First-principles data

Ta4CoP (space group P4/mcc), (101) surface, 5.7 Å film by hybrid DFT (HSE06) → electron work function 4.15 eV
Nb4V2C3 (space group P31m, #157), (10-10) slab, 13.7 Å film by HISS → electron work function 3.28 eV
ScAuAg (space group P4/nmm, #129), (100) slab, 8.8 Å film by DFT (r2SCAN) → electron work function 3.84 eV
Fe5Pt (space group R-3m, #166), (11-20) slab, 7.7 Å film by hybrid DFT (HSE06) (remark: not the ground state) → electron work function 3.95 eV
MoRu7 (space group P-6m2, #187), (11-20) slab, 6.8 Å film by DFT (r2SCAN) → electron work function 4.40 eV
UIr2Ge2 (space group P4/nmm), (100) surface, 6.2 Å film by DFT (LDA) (remark: not the ground state) → electron work function 4.26 eV
Mo2Ru5 (space group R-3m, #166), (11-20) slab, 5.4 Å film by DFT (LDA) → electron work function 4.38 eV
MnRh5Cu2 (space group I4/mmm, #139), (100) slab, 7.5 Å film by DFT-PBEsol → electron work function 5.02 eV